Simulation summary

At the r²SCAN level, Nd$_{2}$ThPN$_{5}$ (#140) shows an effective mass of holes in the a–b plane of 0.69 m0 and an effective hole mass along the crystallographic c axis of 0.95 m0.
According to r2SCAN+rVV10, RbSnBrCl$_{2}$ (#11) has an a-axis hole effective mass of 0.35 m0 and a m*$_{h}$,b of 7.9 m0.
At the r2SCAN+rVV10 level, Cs$_{2}$CdNp$_{2}$S$_{6}$ (#12) shows a m*$_{h}$,b of 7.4 m0, a hole mass 10° off the bc-plane normal of 16 m0 and an effective mass of holes at 10° to the c-axis of 31 m0.
At the r²SCAN level, K2TaPN4 (I-4, no. 82) shows an effective mass of holes in the a–b plane of 0.97 m0 and an effective hole mass along the crystallographic c axis of 1.6 m0.
According to r²SCAN, PrCdAsO (P4/nmm) has an effective mass of holes in the a–b plane of 0.34 m0 and an effective hole mass along the crystallographic c axis of 1.8 m0.
At the r2SCAN+U level, SrCrCmZrO$_{6}$ (#160) shows an effective mass of holes in the a–b plane of 3.6 m0 and an effective hole mass along the crystallographic c axis of 33 m0.
At the r2SCAN+rVV10 level, K$_{3}$LaP$_{2}$S$_{8}$ (#14) shows a hole eff. mass (2° from [10−1]) of 0.53 m0, a hole effective mass along [101] of 2.9 m0 and a m*$_{h}$,b of 22 m0.
At the r2SCAN+U level, Ba2FeV2O8(OH) (P21/m) shows a m*$_{h}$,b of 9.8 m0, a hole effective mass at 7° from the a axis of 17 m0 and an effective hole mass along a direction tilted 7° from the normal to the a–b plane of 38 m0.
At the r2SCAN+U level, CaNi2O4 (C2/m) shows a m*$_{h}$,b of 0.98 m0, an a-axis hole effective mass of 1.4 m0 and a hole effective mass m$_{h}$* normal to the (001) plane of 35 m0.
According to r2SCAN+rVV10, Rb$_{3}$AlP$_{2}$ (#72) has an a-axis hole effective mass of 0.66 m0, an effective hole mass along the crystallographic c axis of 0.71 m0 and a m*$_{h}$,b of 6.0 m0.
According to r2SCAN+rVV10, C9H7ClN2O2 (P-1) has a hole effective mass at 5° from the a axis of 1.0 m0 and an effective mass of holes at 3° to the b-axis of 12 m0.
According to r2SCAN+rVV10, CeTeCl (P4/nmm) has an effective mass of holes in the a–b plane of 3.0 m0.
At the r2SCAN+rVV10 level, AcPSe (#107) shows an effective mass of holes in the a–b plane of 1.6 m0.
According to r²SCAN, MgB$_{2}$C$_{2}$ (#64) has an a-axis hole effective mass of 0.40 m0, a m*$_{h}$,b of 0.48 m0 and an effective hole mass along the crystallographic c axis of 13 m0.
At the r2SCAN+rVV10 level, C$_{12}$H$_{12}$N$_{4}$ (#15) shows a m*$_{h}$,b of 1.1 m0, an effective hole mass along the crystallographic c axis of 2.5 m0 and an effective mass of holes normal to the (100) plane of 49 m0.
At the r²SCAN level, KAc$_{2}$AlO$_{5}$ (#140) shows an effective mass of holes in the a–b plane of 0.80 m0 and an effective hole mass along the crystallographic c axis of 16 m0.
At the r2SCAN+rVV10 level, C$_{6}$H$_{7}$ClO$_{3}$ (#62) shows a m*$_{h}$,b of 3.7 m0.
According to r²SCAN, Rb2Pu3O8(TeO3)2 (P-1) has an a-axis hole effective mass of 1.7 m0.
According to r2SCAN+rVV10, C$_{16}$H$_{13}$Br$_{2}$NO (#11) has a m*$_{h}$,b of 1.9 m0, an effective mass of holes at 3° to the c-axis of 13 m0 and a hole mass 3° off the bc-plane normal of 44 m0.
At the r2SCAN+rVV10 level, CsLi2I3 (P-4m2) shows an effective mass of holes in the a–b plane of 2.0 m0 and an effective hole mass along the crystallographic c axis of 25 m0.
At the r2SCAN+rVV10 level, C$_{9}$H$_{14}$CdN$_{3}$NaO$_{10}$ (#2) shows a hole eff. mass (17° from [111]) of 12 m0 and a hole eff. mass (7° from [1−10]) of 17 m0.
According to r²SCAN, GeO$_{2}$ (#122) has an effective mass of holes in the a–b plane of 5.8 m0 and an effective hole mass along the crystallographic c axis of 4.5 m0.
According to r2SCAN+rVV10, C14H4N2O8Zn2 (P42/mnm) has an effective mass of holes in the a–b plane of 8.8 m0 and an effective hole mass along the crystallographic c axis of 25 m0.
At the r2SCAN+rVV10 level, Sr2ScInTe5 (Cmc21) shows an effective hole mass along the crystallographic c axis of 0.67 m0, an a-axis hole effective mass of 0.85 m0 and a m*$_{h}$,b of 1.1 m0.